Calculated properties

Formula	Case	Theory	Remark	Energy required to fully detach neutral SiCl without re-optimisation of either fragment [eV]
Si(111):H (1 H per top Si) after H → Cl exchange at 0.9 sites/nm²	recoil ejection of SiCl from the surface, entire SiCl fragment knocked perpendicularly away from the surface, initially held by 3 Si–Si bonds with its Si atom 2.09 Å lower than the highest atom, lateral cell area 1.15 nm², 0 K	HSE06 on r²SCAN geometries	the same calculation in r2SCAN missed its lab check on differences between elements' cohesive energies	6.43